formula  symmetry  system  method  result
Zr2TiN3  P-62c  -  MS0  density of states N(E) averaged over approximately E$_{F}$ ± 0.4 eV 0.549 states/eV per atom; ΔH$_{mix}$ relative to TiN (P$\bar{6}$2m) and ZrN (P$\bar{6}$2m) 47.41 meV/atom
YMn2Ge2  I4/mmm  neutral Ge vacancy, 25-atom cell  LDA  density of states N(E) averaged over approximately E$_{F}$ ± 0.4 eV 0.909 states/eV per atom; spin polarisation in the vicinity of the Fermi level -26.27 %; M$_{tot}$ per cell 33.37 Bohr magnetons; largest on-site spin moment 3.691 Bohr magnetons